Simulation summary

| compound | space group | case | theory | remark | result |
|---|---|---|---|---|---|
| amorphous SiO2 with 4.1 Si-CH3 per nm² | - | C atom (in a molecule with no bond to the surface; bonded to 3 H and O; one of 3 alike) of intact adsorbed Si(nPr)(OMe)3, coverage 0.69 per nm² | HSE06 ΔSCF on r²SCAN+rVV10 geometries | not checked against measurements; one small patch, and a learned potential made the glass | core-level C 1s binding-energy shift (relative to C bonded to 3 H and O in gaseous Si(nPr)(OMe)3) -0.67 eV |
| TiN | Fm-3m | [010] step on the (100) surface, vicinal model: unreconstructed (201), single-height steps, terrace width = 4.2 Å | LDA on rescaled PBEsol geometries | the same calculation in r2SCAN+rVV10 missed its lab check | step formation energy per period 1252 meV; step formation energy per length 299.5 meV/Å |